1. Ni3Sn-type InSc3, (10-10) surface: r2SCAN E_vac − EF 3.87 eV
2. CIn2Ti4 in I41/amd: r2SCAN crystallographic density Dx 6.29 g/cm^3, ΔE vs. competing phases 29 meV per atom, cohesive energy 4.97 eV atom⁻¹, electronic density of states at the Fermi level N(EF) 0.41 per eV per atom
3. MgAl2SiN4 in I-42m: r2SCAN net magnetic moment μ 0.00 μ_B/atom
4. Ta3Al2Si4 in Fddd: r2SCAN formation enthalpy -0.40 eV atom⁻¹
5. Al2Fe3Ge4 in Cmcm: PBEsol formation enthalpy -0.23 eV atom⁻¹
6. GeN2Sc3 in P63/mmc, (10-12) surface: r2SCAN+rVV10 surface energy γ 1.98 J m⁻²
7. AlB6Ti2 in P6/mmm: r2SCAN crystallographic density Dx 4.07 g/cm^3, ΔE vs. competing phases 41 meV per atom, cohesive energy 6.29 eV atom⁻¹, electronic density of states at the Fermi level N(EF) 0.16 per eV per atom
8. InAlO2 in R-3m: r2SCAN crystallographic density Dx 6.16 g/cm^3, ΔE vs. competing phases 66 meV per atom, cohesive energy 5.31 eV atom⁻¹, electronic density of states at the Fermi level N(EF) 0.00 per eV per atom